With r2SCAN meta-GGA, we obtain for the (101̄1) Pt₂MgSi surface [No. 194] a surface energy σ of 1.4 J/m². With DFT (PBE), we obtain for the (110) La₃Si₂ surface [No. 127] a surface energy σ of 0.9 J/m². Calculations on the (112̄0) WC-type ZrSe surface with r2SCAN meta-GGA yield a surface energy σ of 1.5 J/m². Calculations on the (111) Tc₂VTi surface [No. 225] with r²SCAN+rVV10 yield a surface energy σ of 3.5 J/m². Calculations on the (0001) dolomite-type BaTiB₂O₆ surface [No. 148] with r²SCAN+rVV10 yield a surface energy σ of 0.8 J/m². Calculations on the (0001) BN surface [No. 194] with r²SCAN+D4 yield a surface energy σ of 0.1 J/m². With r2SCAN meta-GGA, we obtain for the (001) MgCaSi surface [No. 129] a surface energy σ of 0.6 J/m². Calculations on the (001) AcOBr surface [No. 129] with r²SCAN+rVV10 yield a surface energy σ of 0.3 J/m². Calculations on the (111) AgPt₅P surface [No. 123] with r2SCAN meta-GGA yield a surface energy σ of 1.4 J/m². With r2SCAN meta-GGA, we obtain for the (0001) surface of KAc4As2Te3 [R-3m] a surface energy σ of 0.4 J/m². Calculations on the (010) surface of CuAuO3 [Cc] with r²SCAN+rVV10 yield a surface energy σ of 1.5 J/m². Calculations on the (001) Ru₄CsAs₃ surface [No. 123] (another termination) with r²SCAN+rVV10 yield a surface energy σ of 0.7 J/m². Calculations on the (203̄) CoFePr₂Si₆ surface [No. 8] (NSP calculation) with r2SCAN meta-GGA yield a surface energy σ of 1.5 J/m². With r²SCAN+rVV10, we obtain for the (001) Pb₂Rh₂Nb₃ surface [No. 139] a surface energy σ of 0.2 J/m². With DFT (PBE), we obtain for the (001) Fe₂CsP₂ surface [No. 139] (NSP calculation) a surface energy σ of 0.3 J/m². With r2SCAN meta-GGA, we obtain for the (011) cristobalite-type PON surface [No. 24] a surface energy σ of 1.3 J/m². Calculations on the (010) Sn₂Th surface [No. 63] with DFT (PBE) yield a surface energy σ of 1.0 J/m². With r²SCAN+rVV10, we obtain for the (311) RhBa₂ surface [No. 225] a surface energy σ of 0.6 J/m². With r²SCAN+rVV10, we obtain for the (0001) ZrCsTe₂ surface [No. 166] a surface energy σ of 0.4 J/m². Calculations on the (110) SnP surface [No. 107] with r²SCAN+rVV10 yield a surface energy σ of 0.7 J/m². Calculations on the (110) surface of WO3 [P4/nmm] (another cut) with r2SCAN meta-GGA (remark: may be polar) yield a surface energy σ of 1.8 J/m². With r²SCAN+rVV10, we obtain for the (210) pyrite PtP₂ surface (remark: may be polar) a surface energy σ of 2.3 J/m². Calculations on the (111) surface of ScNi2Ga [Fm-3m] (no spin) with r2SCAN meta-GGA yield a surface energy σ of 1.7 J/m². Calculations on the (221) L12 Rh₃V surface with r²SCAN+rVV10 yield a surface energy σ of 3.1 J/m². Calculations on the (202̄1) Rh₃LaB₂ surface [No. 191] with DFT (PBE) yield a surface energy σ of 1.5 J/m². With r2SCAN meta-GGA, we obtain for the (331) fcc Ag surface a surface energy σ of 1.0 J/m². When Ag (Fm-3m) is measured, the mean surface energy is 1.14 J/m² (crystal-vapor). Calculations on the (103) Ni₂BaGe₂ surface [No. 139] (NSP calculation) with DFT (PBE) yield a surface energy σ of 0.6 J/m². Calculations on the (101) MgNa₂F₄ surface [No. 139] (another termination) with r2SCAN meta-GGA (remark: perhaps lowered by a distortion) yield a surface energy σ of 1.1 J/m². Calculations on the (0001) TiSi₂N₄ surface [No. 164] with r²SCAN+rVV10 yield a surface energy σ of 0.2 J/m². Calculations on the (001) Ir₂NiYB₂ surface [No. 65] (NSP calculation) with r2SCAN meta-GGA yield a surface energy σ of 2.0 J/m². Calculations on the (0001) surface of BaPt3 [R-3m] with r2SCAN meta-GGA yield a surface energy σ of 1.0 J/m². With r²SCAN+rVV10, we obtain for the (110) SnCs₂O₂ surface [No. 14] a surface energy σ of 0.4 J/m².